Simulation summary

According to MACE-MPA-0 (machine-learned potential), RuCo6Ni in Pm (-1.5% uniaxial strain along [001]) has a total energy per atom referenced to zero strain of 2.796 meV per atom and an applied uniaxial stress (σ > 0 for tension) of -5.283 GPa.
According to PET-OMAD-S (machine-learned potential), ScTi3N4 in Pm-3m (-2% biaxial strain in the (001) plane) has a total energy per atom referenced to zero strain of 16.48 meV per atom and a direction-averaged in-plane stress σip (positive for tension) of -14.55 GPa.
According to DFT (PBEsol), PZT 50/50 (Pb2ZrTiO6) in Pmm2 (-0.5% biaxial strain in the (100) plane) has a total energy per atom referenced to zero strain of 0.506 meV per atom and a direction-averaged in-plane stress σip (positive for tension) of -1.006 GPa.
At the PET-OMAD-S (machine-learned potential) level, Ag2Na2Cl3Br in Pmm2 (+2.4% biaxial strain in the (001) plane, other dimensions held) shows a total energy per atom referenced to zero strain of 5.713 meV per atom and a direction-averaged in-plane stress σip (positive for tension) of 1.615 GPa.
According to PET-OMAD-S (machine-learned potential), Mg2GeSiN4 in Pc (-1% uniaxial strain along [100]) has a total energy per atom referenced to zero strain of 0.842 meV per atom and an applied uniaxial stress (σ > 0 for tension) of -2.395 GPa.
At the PET-OMat-S (machine-learned potential) level, Fe9CoPd2 in P4/mmm (+1.5% biaxial strain in the (001) plane) shows a total energy per atom referenced to zero strain of 1.552 meV per atom and a direction-averaged in-plane stress σip (positive for tension) of 1.339 GPa.
According to GFN1-xTB (tight binding), ordered PbSe0.6Te0.4 in C2/m (-1.6% biaxial strain in the (0001) plane) has a total energy per atom referenced to zero strain of 3.790 meV per atom and a direction-averaged in-plane stress σip (positive for tension) of -1.373 GPa.
At the DFT (PBEsol) level, InAlO3 in Cm (+1.6% biaxial strain in the (010) plane, other dimensions held) shows a total energy per atom referenced to zero strain of 5.746 meV per atom and a direction-averaged in-plane stress σip (positive for tension) of 5.439 GPa.